AM05 gives MgTi₃Cu₄ [#166] (remark: doubtful: it includes the strain energy of another functional's geometry) a heat of formation of -0.03 eV atom⁻¹.

TASK predicts that CoPd5 [R32] (remark: doubtful: the run may have ended in a false, metastable or unconverged electronic or spin state) has a net spin moment of 0.65 Bohr magnetons per atom.

GFN1-xTB (tight binding) predicts that SnPt₄S₄Se₆ [#156] has a density of states within about 0.4 eV of the Fermi energy of 0.209 states/eV per atom.

PET-OMat-S (machine-learned potential) gives VSnS₄ [#82] a G_Hill of 6.41 GPa, a Young's modulus E in the Hill approximation of 15.58 GPa, an elastic stiffness c11 of 13.73 GPa, an elastic stiffness c12 of 1.59 GPa, an elastic stiffness c13 of 10.46 GPa and an elastic stiffness c33 of 27.25 GPa.

r²SCAN gives BeO [P42/mnm] (+1% biaxial strain in the (001) plane) a lowest optical phonon frequency at Γ (imaginary shown as negative) of 193.5 cm^-1.

HSE06 gives ZrNbGaC [#156] a theoretical E_gap of 0.00 eV.

r2SCAN+D3(BJ) predicts that C₁₄H₁₄N₄O₄ [#2] (at 4 GPa) has a length of lattice vector a of 4.475 Å, a cell length b of 8.057 Å, a c lattice constant of 8.351 Å, a mass per unit volume of 1.795 g/cm³, an average distance from each atom to its closest neighbor of 1.136 Å and a smallest first-neighbour distance of oxygen of 1.064 Å.

HSE06+D3(BJ) gives Pd₃TeSSe₄ [#156] (+1% biaxial strain in the (0001) plane) a density of states within about 0.2 eV of the Fermi energy of 0.316 states/eV per atom.

HSE06@PBE gives Rb₃SbBr₆ [#225] (at 6 GPa) a theoretical E_gap of 3.38 eV.

r²SCAN gives Ti₃NiS₆ [#148] (-1.5% uniaxial strain along [1-100]) a density of states within about 0.2 eV of the Fermi energy of 0.342 states/eV per atom, an energy difference ΔE with respect to the unstrained lattice of 2.038 meV atom⁻¹ and a uniaxial stress σ (positive in tension) of -2.397 GPa.

r2SCAN+SOC gives Sc₂AlSi₂ [#71] a heat of formation of -0.74 eV atom⁻¹.

MACE-MPA-0 (machine-learned potential) predicts that InBPAs [#31] (remark: without LO-TO splitting) has a top zone-centre optical mode of 461 cm^-1.

SCAN predicts that Cr₂Mn₃Al [#123] (at 7.5 GPa) has a density of states within about 0.2 eV of the Fermi energy of 0.463 states/eV per atom.

GGA-PBEsol gives wurtzite-stannite MgCu₂SiSe₄ an electron effective mass of 0.12 mₑ.

vdW-DF-cx gives C46H26Br6N8O12 [P-1] (at 1 GPa) a theoretical E_gap of 1.27 eV.

PET-MAD-S 1.6 (machine-learned potential) gives HfNb₂MoC₄ [#12] (+0.75% uniaxial strain along [001]) a volume per atom of 11.3 Å³ per atom.